DFT results

[r2SCAN+rVV10 with HSE06 band edges] HfS₃/WSeTe vdW heterojunction (remark: unreliable, as it has next to no gap; this method failed a lab check: barrier for holes): valence-band offset (bottom layer minus the top layer) = 1.84 eV
[r2SCAN+rVV10 with HSE06 band edges] SnS₂/WSi₂N₄ vdW heterojunction (remark: this method failed a lab check: barrier for holes): valence-band offset (bottom layer minus the top layer) = 1.69 eV
[r2SCAN+rVV10 with HSE06 band edges] ZrNI on ZrSe2 (remark: this method failed a lab check: barrier for holes): valence-band offset (bottom layer minus the top layer) = -0.585 eV
[r2SCAN+rVV10 with HSE06 band edges] MgBr₂/HfSe₂ vdW heterojunction (remark: this method failed a lab check: barrier for holes): valence-band offset (bottom layer minus the top layer) = 2.15 eV
[r2SCAN+rVV10 with HSE06 band edges] WSi2N4 on Bi2Te2Se (remark: this method failed a lab check: barrier for holes): valence-band offset (bottom layer minus the top layer) = 0.0886 eV
[r2SCAN+rVV10 with HSE06 band edges] PtTe2 on PbI2 (remark: this method failed a lab check: barrier for holes): valence-band offset (bottom layer minus the top layer) = -2.24 eV
[r2SCAN+rVV10 with HSE06 band edges] SnO/HfS₂ vdW heterojunction (remark: this method failed a lab check: barrier for holes): valence-band offset (bottom layer minus the top layer) = -0.637 eV
[r2SCAN+rVV10 with HSE06 band edges] CaFI/ZrNBr vdW heterojunction (remark: this method failed a lab check: barrier for holes): valence-band offset (bottom layer minus the top layer) = -0.0105 eV
[r2SCAN+rVV10 with HSE06 band edges] GaS/In2Se3-oct vdW heterojunction (remark: this method failed a lab check: barrier for holes): valence-band offset (bottom layer minus the top layer) = -0.00457 eV
[r2SCAN+rVV10 with HSE06 band edges] HfSe2 on Mo0.25W0.75S2 (remark: this method failed a lab check: barrier for holes): valence-band offset (bottom layer minus the top layer) = -0.0947 eV
[r2SCAN+rVV10 with HSE06 band edges] ZnPS₃/InSe vdW heterojunction (remark: this method failed a lab check: barrier for holes): valence-band offset (bottom layer minus the top layer) = 0.305 eV
[r2SCAN+rVV10 with HSE06 band edges] MoSe2 on MoSSe (remark: this method failed a lab check: barrier for holes): valence-band offset (bottom layer minus the top layer) = 0.0324 eV
[r2SCAN+rVV10 with HSE06 band edges] CaFI/MoTe₂ vdW heterojunction (remark: this method failed a lab check: barrier for holes): valence-band offset (bottom layer minus the top layer) = 2.02 eV
[r2SCAN+rVV10 with HSE06 band edges] SnS₂/GeBi₂Te₄ vdW heterojunction (remark: this method failed a lab check: barrier for holes): valence-band offset (bottom layer minus the top layer) = 1.84 eV
[r2SCAN+rVV10 with HSE06 band edges] phosphorene/Bi₂Te₂Se vdW heterojunction (remark: this method failed a lab check: barrier for holes): valence-band offset (bottom layer minus the top layer) = -0.277 eV
[r2SCAN+rVV10 with HSE06 band edges] TeO₂/SnS₂ vdW heterojunction (remark: this method failed a lab check: barrier for holes): valence-band offset (bottom layer minus the top layer) = -0.760 eV